DFT results

Task: estimate the DFT-r2SCAN result for H substituting for O (site 1 of 6) in TaNbO5 (space group C2) (1 in 20) (remark: doubtful: the result may have an error that comes from the set-up or the analysis).
Answer: highest spin moment of any atom 0.360 μB

Task: estimate the DFT-HSE06 result for NiV₂O₆ (space group #15).
Answer: highest spin moment of any atom 1.755 μB

Q: What does DFT-r2SCAN give for Na₄NiTeO₆ (space group #2)?
A: The highest spin moment of any atom is 1.666 μB.

Q: What does DFT-HSE06 give for a slab model of the (110) surface of OsAl (t ≈ 11 Å, outermost Os atoms replaced with Fe)?
A: The highest spin moment of any atom is 2.970 μB.

Q: What does r2SCAN+rVV10 give for Pb_Bi (site 3 of 3) in BiTeO₄ (space group #1) (on 1 of 8 sublattice sites)?
A: The highest spin moment of any atom is 0.176 μB.

Task: estimate the DFT-r2SCAN result for CeNiAs (space group #187).
Answer: highest spin moment of any atom 0.878 μB

Q: What does DFT-PBEsol give for NdH2O2Cl (space group P21/m)?
A: The highest spin moment of any atom is 2.825 μB.

Task: estimate the HSEsol result for Ir₂MnTe₆ (010) (space group #12) (thickness t = 5.9 Å).
Answer: highest spin moment of any atom 4.364 μB

Task: estimate the r2SCAN+rVV10 result for Cu₄MnSi₂S₇ (space group #1).
Answer: highest spin moment of any atom 4.282 μB

Q: What does HSE03 give for a two-dimensional crystal of orthorhombic CuGeO₃ (2-layer-thick film) (remark: not the ground state)?
A: The highest spin moment of any atom is 0.739 μB.

Q: What does DFT-PBEsol give for BaSr2Mn2Si4O14 (space group C2)?
A: The highest spin moment of any atom is 3.290 μB.

Task: estimate the r2SCAN+D3(BJ) result for neutral V_Rb in vacancy-ordered double perovskite Rb₂ZrCl₆ (space group #225) (36-atom simulation cell).
Answer: highest spin moment of any atom 0.041 μB